Simulation summary

With r²SCAN, we obtain for Nb5Sb4 (I4/m) a root-mean-square Fermi speed ⟨v_F²⟩^(1/2) of 3.49 10⁵ m/s.
Calculations on Sm3WO6(BO3) (P6_3, No. 173) with r²SCAN yield a high-frequency dielectric constant of 4.14, a frequency of the lowest Γ-point optical mode of 90 cm^-1, a maximum zone-center phonon frequency with LO-TO splitting of 1365 cm^-1 and an average frequency of the IR-active modes of 211 cm^-1.